r2SCAN+rVV10 predicts that individual Sc atom on a free-standing 1H-WSe₂ membrane with a defect cut from its upper face by removing one W and three Se atoms bonded to it (where it lands from below) has a Q_B(Sc) of 1.55 e, a Hirshfeld atomic spin moment, Sc of 0.00 Bohr magnetons, a total magnetization of 1 Bohr magnetons, a nearest-neighbour Sc–Se distance of 2.53 angstrom and a nearest-neighbour Sc–W distance of 2.90 angstrom.
r2SCAN+rVV10 predicts that one scandium atom on free-standing monolayer 1H-MoSe₂ with oxygen in place of one selenium of the upper face (where it lands from below) has a Q_B(Sc) of 1.40 e, a Hirshfeld atomic spin moment, Sc of 0.83 Bohr magnetons, a total magnetization of 3 Bohr magnetons, a nearest-neighbour Sc–Se distance of 2.48 angstrom and a nearest-neighbour Sc–Mo distance of 3.04 angstrom.